## V$_{2}$ZrCo$_{3}$ in P4/mmm
LDA results
volume per atom: 12.4 Å3/atom

## Cr$_{6}$AlSi in P4/mmm
PBEsol results
remark: doubtful
elastic stiffness coefficient c$_{13}$: 127.3 GPa
elastic stiffness coefficient c$_{33}$: 322.6 GPa
elastic stiffness coefficient c$_{44}$: 129.7 GPa
largest local magnetic moment (spin contribution): 1.470 Bohr magnetons
ν (Hill average): 0.252
longitudinal sound velocity v$_{l}$ (polycrystalline): 7.054 km/s

## Li2MnBr5 in Cm
HSE06 results
total magnetic moment per atom: 0.00 μB/atom

## BiNiO$_{3}$ in R3c, +2% uniaxial deformation along [0001]
GAM results
volume per atom: 12.5 Å3/atom